Calculated properties

Formula & Space group & Case & Theory & Remark & Result & experimental value \\
\hline
Mg$_{3}$HgTe$_{4}$ & Amm2 & -1% uniaxial strain along [001] & DFT (PBEsol) & - & total energy per atom referenced to zero strain 0.204 meV per atom; uniaxial stress (tension positive) -0.192 GPa & - \\
TiIrZnCu & F-43m & - & r2SCAN meta-GGA & - & ΔH$_{f}$ -0.32 eV per atom & - \\
FeB-type TiB & - & - & r2SCAN+rVV10 & - & calculated VBM–CBM gap 0.00 eV & band gap 0 eV (a metal, no gap) \\
Cs2GeCl2Br2 & I4/mmm & - & r2SCAN meta-GGA & - & lowest optical phonon frequency at Γ (imaginary shown as negative) -163.2 cm^-1 & - \\
Au$_{5}$Cr & Cmmm & -1.5% biaxial strain in the (001) plane & DFT-LDA & - & magnetization M 0.00 Bohr magnetons per atom & - \\
ZnMnSe$_{2}$ & R$\bar{3}$m & - & MACE-MPA-0 (machine-learned potential) & not the ground state & ΔH$_{f}$ -0.43 eV per atom & - \\
MgPt6Pd & Fm-3m & - & HSE06 hybrid DFT & - & calculated VBM–CBM gap 0.00 eV & - \\
Cu$_{2}$SrSi$_{2}$ & I4/mmm & - & HSE12s & - & density of states within about 0.2 eV of the Fermi energy 0.271 states/eV per atom & - \\
CdAu2Ag6Zn3 & C2/m & - & DFT-LDA & - & volume per atom 15.7 Å3/atom & - \\
BeCs$_{4}$P$_{2}$ & R$\bar{3}$m & - & MACE-MPA-0 (machine-learned potential) & - & volume per atom 40.2 Å3/atom & - \\
PdCa$_{4}$ & Pm$\bar{3}$m & - & PET-OMat-S (machine-learned potential) & - & ΔH$_{f}$ -0.30 eV per atom & - \\
Cu$_{2}$SrSiSe$_{4}$ & I$\bar{4}$2m & - & DFT (PBEsol) & - & ΔH$_{f}$ -0.70 eV per atom & - \\
Co$_{3}$KCs$_{2}$Se$_{6}$ & C2/m & -2.4% biaxial strain in the (100) plane & r2SCAN meta-GGA & - & volume per atom 22.4 Å3/atom & - \\
BaRa$_{3}$O$_{4}$ & Cmmm & on the lattice of Ra3SrO4 & r2SCAN meta-GGA & - & ε$_{s}$ 64.8 & - \\
CoNi2Al & R-3m & - & DFT (PBEsol) & - & elastic stiffness constant C$_{12}$ 130.4 GPa; elastic stiffness constant C$_{13}$ 106.9 GPa; elastic stiffness constant C$_{33}$ 391.8 GPa; elastic stiffness constant C$_{44}$ 83.46 GPa; highest spin moment of any atom 1.701 Bohr magnetons; ν$_{VRH}$ 0.304 & - \\
Zn$_{2}$BeMnO$_{4}$ & I$\bar{4}$2m & -2.4% uniaxial strain along [110] & AM05 & - & magnetization M 0.62 Bohr magnetons per atom & - \\
Hg$_{3}$MgS$_{2}$Se$_{2}$ & R3m & - & SG4 & - & volume per atom 26.4 Å3/atom & - \\
NbHf$_{2}$Se$_{2}$Te$_{4}$ & P3m1 & +1.5% uniaxial strain along [11-20] & rVV10 & without LO-TO splitting & maximum zone-center phonon frequency (no LO-TO splitting) 229 cm^-1 & - \\
ScNaFr$_{2}$Br$_{2}$Cl$_{4}$ & I4/mmm & - & DFT (PBEsol) & - & volume per atom 30.5 Å3/atom & - \\
InSc$_{2}$ZnN & P4/mmm & on the lattice of MgSc2InN & rev-vdW-DF2 & - & density of states within about 0.2 eV of the Fermi energy 0.378 states/eV per atom & - \\
Ru$_{3}$Ti & Pm$\bar{3}$m & - & PET-OMAD-S (machine-learned potential) & without LO-TO splitting & maximum zone-center phonon frequency (no LO-TO splitting) 258 cm^-1 & - \\
Rb2LiIrBr6 & P-3m1 & - & PET-OMat-S (machine-learned potential) & without LO-TO splitting & maximum zone-center phonon frequency (no LO-TO splitting) 247 cm^-1 & - \\
Ba1 Sc2 Se6 Sr1 & Cm & - & r2SCAN meta-GGA & - & lowest optical phonon frequency at Γ (imaginary shown as negative) 55.63 cm^-1; relative permittivity ε$_{r}$ (electronic contribution, averaged over directions) 6.517; static refractive index n(0) averaged over directions 2.553 & - \\
In$_{5}$N$_{4}$As & I$\bar{4}$m2 & - & HSE06 hybrid DFT & - & calculated VBM–CBM gap 0.00 eV & - \\
AcCsTe$_{2}$ & P6$_{3}$/mmc & - & r2SCAN meta-GGA & - & ΔH$_{f}$ -1.80 eV per atom & - \\
Al$_{3}$Ga$_{3}$P$_{2}$Sb$_{4}$ & P3m1 & - & r2SCAN meta-GGA & - & volume per atom 26.2 Å3/atom & - \\
Ag$_{4}$KCsRb$_{2}$S$_{4}$ & C2/m & +2% biaxial strain in the (100) plane & CHGNet 0.3.0 (machine-learned potential) & - & total energy per atom referenced to zero strain 4.285 meV per atom; ⟨σ$_{∥}$⟩ (tension positive) 1.166 GPa & - \\
PdNi2Ga & P4/mmm & -1.6% biaxial strain in the (110) plane & HSE06 hybrid DFT & doubtful: it relaxed to a cell whose proportions differ from the given one's by over 8% & volume per atom 12.7 Å3/atom & - \\
Zn$_{4}$CoMn & P4/mmm & -3% uniaxial strain along [100] & WC & - & magnetization M 0.47 Bohr magnetons per atom & - \\
AlAuBaGe$_{2}$ & I4mm & - & DFT (PBEsol) & - & elastic stiffness constant C$_{33}$ 108.8 GPa; elastic stiffness constant C$_{44}$ 48.34 GPa; Drude ħω_p (rms average over x, y and z) 5.376 eV; intraband plasma energy for polarisation parallel to the basal plane 5.904 eV; Drude plasma energy ħω_p along the c axis 4.120 eV; bulk resistivity × MFP, directional mean 15.60 10⁻¹⁶ Ω m² & - \\
CuZrGe$_{2}$ & P4/nmm & - & r2SCAN meta-GGA & without LO-TO splitting & maximum zone-center phonon frequency (no LO-TO splitting) 246 cm^-1 & - \\
VSi & Pnma & - & PET-OMAD-S (machine-learned potential) & - & volume per atom 12.8 Å3/atom & - \\